DFT results

Q: What does hybrid DFT (HSE06) give for the C_Si–Cr_i complex in silicon-I (charge 0, spin 2, about Cs symmetry, nucleus: C with 3 Si at 1.91 to 1.94 Å and 1 Cr at 2.08 Å, part of the defect, 2.08 Å from the atom with the most spin) (remark: rough, as it's sensitive to the k-mesh)?
A: The A_iso(¹³C) is -15.5 MHz and the b(¹³C) (where A∥ = a + 2b) is -2.32 MHz.

Task: estimate the DFT (r2SCAN) result for bulk GaAs (F-43m) in which 1.56% of the gallium sites are occupied by silicon (impurity density 3.4×10²⁰ cm⁻³) (neutral dopants in a periodic supercell, undoped r2SCAN lattice parameters, without SOC) (remark: the same calculation in HSE06 missed its lab check; the sampled k-points may miss some valleys).
Answer: EF relative to the VB edge 1.525 eV, absorption-edge blueshift 0.642 eV, optical (conductivity) effective mass of electrons 0.181 m_e and unscreened plasma frequency 1.62 eV

Task: estimate the r2SCAN + SOC result for orthorhombic ScOs3B4 in Cmcm (r2SCAN-relaxed structure, a < c < b).
Answer: ballistic conductance per unit area across the (001) plane 0.351 ×10¹⁵ S/m², ballistic conductance per unit area across the (100) plane 0.321 ×10¹⁵ S/m², ballistic conductance per unit area across the (010) plane 0.0677 ×10¹⁵ S/m², ballistic conductance per unit area across the (110) plane 0.312 ×10¹⁵ S/m², ballistic conductance per unit area across the (101) plane 0.327 ×10¹⁵ S/m² and ballistic conductance per unit area across the (011) plane 0.276 ×10¹⁵ S/m²

Q: What does DFT (r2SCAN) give for the Hf_Sc defect in cubic scandium trialuminide in Pm-3m (element-rich limits at μi = μi(pure element) or where a vacancy formation energy reaches zero, other compounds neglected) (remark: not checked against measurements)?
A: The dissolution energy of Hf from bulk Hf (Al-rich) is -1.77 eV and the dissolution energy of Hf from bulk Hf (Sc-rich) is 0.20 eV.

Q: What does HSE06 on r2SCAN geometries give for an extra Ru atom in amorphous LaAlO3 (Fermi level at mid-gap) (remark: not checked against measurements; a learned potential made the glass)?
A: The energetically favored charge state is 2 e.

Task: estimate the ωB97M-V//ωB97X-D3(BJ) result for gaseous pyrrole.
Answer: C 2p character of the vertically ionized orbital 99 % and rms radius of the orbital vacated by ionization without geometry relaxation 1.6 Å

Task: estimate the r2SCAN+rVV10 result for a free-standing Hf0.5Zr0.5O2 slab (parent phase: tetragonal P42/nmc, orientation: (100), cation layers: 7) (orientation given in the axes of a 3.6 × 3.6 × 5.2 Å cell, Hf planes alternating with Zr planes, both faces clean) (remark: not checked against measurements; the film left that phase as it relaxed, and what it became depends on the search).
Answer: surface excess energy per unit area relative to the parent crystal, averaged over both sides 1.788 J m⁻², ΔE vs. bulk monoclinic (P21/c) 686.0 meV per cation and absolute vacuum-level difference between the two surfaces 0.00 eV

Task: estimate the harmonic transition-state theory on RPBE//rev-vdW-DF2 result for the surface reaction cyclo[CH2CH2CHCHCH](ads) → CpH(ads) + H(ads) on Ir(111).
Answer: 200 °C forward rate constant, log10(k/s⁻¹) 8.4, 300 °C forward rate constant, log10(k/s⁻¹) 9.2, 400 °C forward rate constant, log10(k/s⁻¹) 9.7 and 300 °C reverse rate constant per site at unit coverages, log10(k/s⁻¹) 5.7

Task: estimate the RPBE on rescaled rev-vdW-DF2 geometries result for Ru substituting for one Co atom in the top layer of Co/Si-terminated CoSi2(110) (remark: the same calculation in rev-vdW-DF2 missed its lab check on pure metals).
Answer: ΔE for host + Ru(s) → host with Ru replacing one Co + Co(s, ferromagnetic) -0.12 eV and energy of segregation from the corresponding site 3.8 Å deep to this site (negative if favorable) -0.83 eV

Task: estimate the transition-state theory on optB88-vdW//r2SCAN+rVV10 result for the reaction HfCl4 → HfCl3* + Cl* at a full inhibitor layer of tris(dimethylamino)(methyl)silane (bound by SiMe(NMe2)3 → SiC5H15N2* + C2H6N*; 1.3 per nm²), less one molecule per cell, on clean tungsten (110) surface (lateral cell area 1.48 nm², under 10 Pa of gas) (remark: not checked against measurements; the product can fall back, so it assumes a further step that takes 1 s; with estimated vibrations).
Answer: log10(r_net / s⁻¹) per site at 150 °C, competing reactions neglected -4.5, log10(r_net / s⁻¹) per site at 250 °C, competing reactions neglected -3.5 and log10(r_net / s⁻¹) per site at 350 °C, competing reactions neglected -2.9

Task: estimate the rev-vdW-DF2//r2SCAN+rVV10 result for the reaction GeH4(g) → GeH3* + H* (dissociative adsorption; GeH3 goes to the Ge atom and H to the Si atom) at the two atoms of one dimer (bare Ge and bare Si) on 2×1-reconstructed clean Ge(001) (2.56 nm² surface cell) (remark: r2SCAN+rVV10 missed its lab check on barriers).
Answer: activation energy from the adsorbed state 0.48 eV, TS energy vs. separated reactants 0.14 eV, activation energy of the reverse reaction 1.78 eV and overall energy barrier (largest rise from any state to a later one) 0.48 eV

Task: estimate the ωB97M-V//ωB97X-D3(BJ) result for the gas-phase dissociative electron attachment e⁻ + SbH2(iPr) → SbH2 + iPr⁻ (remark: not checked against measurements).
Answer: 0 K thermochemical limit for the reaction 2.39 eV